Compound, Space group, Functional, Result
Li2Ni3F12, Cmm2, DFT (r2SCAN), cell volume per atom 10.4 Å³ per atom
zinc(II) hydroxide (Zn(OH)2), "P2_1, monoclinic", r²SCAN+rVV10, computed Eg 2.90 eV